Simulation summary

the transition state for diffusion of H into the N-terminated ε-TaN(10-11) surface, the most weakly bound atom of an adsorbed layer of 9.5 H atoms/nm² (8 per cell), with the others left on the surface, between its most stable site up to 2.15 Å deep and that 2.15 to 4.3 Å deep by rev-vdW-DF2 => vibrational wavenumber of H in the frozen host (lower of two modes normal to the path) 932 cm-1, frequency ν of the stiffer of the two H vibrations perpendicular to the diffusion path, host held fixed 2244 cm-1
subsurface interstitial H under the Mo/Si-terminated tetragonal MoSi2(110) surface, 1.9 H atoms/nm², most stable site up to 2.15 Å deep by rev-vdW-DF2 => lowest of the three vibrational frequencies of H (host atoms fixed) 558 cm-1, wavenumber ν̃ of the second highest of three localised hydrogen vibrations in a static lattice 1271 cm-1, wavenumber ν̃ of the highest of three localised hydrogen vibrations in a static lattice 1588 cm-1
H_ad on Al3Ti(110) (Al termination), weakest-bound of 7 H_ads per cell (10.0 nm⁻²), lowest-energy site, the rest coadsorbed by rev-vdW-DF2 => lowest of the three vibrational frequencies of H (host atoms fixed) 496 cm-1, wavenumber ν̃ of the second highest of three localised hydrogen vibrations in a static lattice 908 cm-1, wavenumber ν̃ of the highest of three localised hydrogen vibrations in a static lattice 1188 cm-1